Simulation summary

Al3InPAsSb2 in Amm2 was studied in PBEsol, where its calculated E_g (direct) equals 0.453 eV. Within CAM-B3LYP, SrGeN₂O₈ in C2/m, No. 12 is found to have a calculated E_g (direct) of 8.472 eV. Within PBEsol, Al₆P₅As in C222, No. 21 (pressure: 2 GPa) is found to have a calculated E_g (direct) of 1.356 eV. Within HSE06, RbNaTe in P4/nmm is found to have a calculated E_g (direct) of 2.756 eV. GaScN₂ in R3m, No. 160 (same cell size and shape as ScAlN₂) was studied in PBEsol0, where its calculated E_g (direct) equals 4.207 eV. Within rSCAN, ScAl2N3 in P-6m2 (-0.75% uniaxial strain along [1-100]) is found to have a calculated E_g (direct) of 3.085 eV. Within PBEsol, GaLaSe₂ in P2₁, No. 4 (pressure: 1 GPa) is found to have a calculated E_g (direct) of 0.638 eV. Zn₃HgCd₃Te₇ in R3m, No. 160 was studied in HSE06, where its calculated E_g (direct) equals 1.124 eV. SnKAs in R3m, No. 160 was studied in PBEsol0, where its calculated E_g (direct) equals 1.607 eV. Within DD-r2SCANH, HfCdO₃ in Cmcm, No. 63 is found to have a calculated E_g (direct) of 5.084 eV. Within DD-r2SCANH, Rb₆OTe₂ in Fm3̄m, No. 225 (same cell size and shape as Cs₆OTe₂) is found to have a calculated E_g (direct) of 2.816 eV. Within WC, AlBP₂ in P3m1, No. 156 (+1.5% [11̄00] uniaxial strain) is found to have a calculated E_g (direct) of 1.097 eV.